{"compound": "orthorhombic PdPtSi₂", "space_group": "Pmc2₁", "system": "(0 1 0)-oriented surface, thickness t = 6.0 Å", "method": "r2SCAN", "average DOS within approximately ±0.2 eV of the Fermi level [states/eV per atom]": 0.499}
{"compound": "hexagonal W₂TiCN₂", "space_group": "P6̄m2", "method": "PBEsol", "unit-cell parameter a [Å]": 2.866, "c lattice constant [Å]": 8.368}
{"compound": "6H-CdI2", "space_group": "P3m1", "system": "sheet, 3 layers", "method": "PBE+D3(BJ)", "cleavage energy E_cl [J m⁻²]": 0.23}
{"compound": "α-Ta2C", "space_group": "P-3m1", "system": "V substituting for Ta, 1 in 18", "method": "PBE", "remark": "doubtful: it includes the strain energy of another functional's geometry", "substitutional energy [eV]": 0.50}
{"compound": "hexagonal Ca₂SbBr", "space_group": "P6̄m2", "system": "(112̄0)-oriented surface, thickness t = 5.3 Å", "method": "AM05", "CBM depth below vacuum [eV]": 2.16}
{"compound": "trigonal Na₃KTe₂O₆", "space_group": "P3̄", "method": "r2SCAN", "cell volume per atom [A^3/atom]": 16.3}
{"compound": "orthorhombic W₂Se₃Te", "space_group": "Pmc2₁", "system": "sheet, 2 ML", "method": "HSE06@PBE", "remark": "doubtful", "VBM depth below vacuum [eV]": 5.30}
{"compound": "tetragonal AlNaSi", "space_group": "P4/nmm", "method": "BLYP", "average DOS within approximately ±0.4 eV of the Fermi level [states/eV per atom]": 0.148}